crystal & space group & method & result & experimental value \\
\hline
EuPb2Bi & P4/mmm & r2SCAN+rVV10 & electronic density of states N(E$_{F}$) with SO coupling 0.67 per eV per atom & - \\
In2VF4 & Pbam & r2SCAN+U & density of states at the Fermi level 0.021 per eV per atom & - \\
V$_{2}$CrO$_{6}$ & Pc, no. 7 & r2SCAN+U & atomic volume 10 A^3/atom & - \\
Rh$_{6}$ZrGe$_{4}$ & P-6m2, no. 187 & r²SCAN & ΔH$_{f}$ -0.7 eV per atom & - \\
TaCsCl$_{6}$ & C2/c, no. 15 & r2SCAN+rVV10 & ΔH$_{f}$ -1.9 eV per atom & TaCsCl6 (phase not stated): formation enthalpy -1410 kJ/mol (single crystal, 298 K) \\
CoCuBaF$_{6}$ & C2, no. 5 & r2SCAN+U & G 16.7 GPa; elastic modulus 46.1 GPa; Poisson's ratio ν 0.38; theoretical density 4.43 g/cm^3; bulk modulus −V(∂P/∂V) 61.5 GPa; universal elastic anisotropy (A$_{U}$) 4.2 & - \\
BaPuO4 & Pbcm & r2SCAN+U & magnetic moment 0.3 μB per atom & - \\
Sr3Pd2Ag3 & Cmcm & r²SCAN & Sr 4d partial density of states at the Fermi level per eV per Sr atom 0.41; Pd 4d partial density of states at the Fermi level per eV per Pd atom 0.13; Ag 4d partial density of states at the Fermi level per eV per Ag atom 0.028 & - \\